DFT results

Calculations on Fe2MnPd3Ni2 (space group Pmmm, No. 47) with DFT (LDA) (remark: not the ground state) yield a volume per atom of 12 Å³ per atom.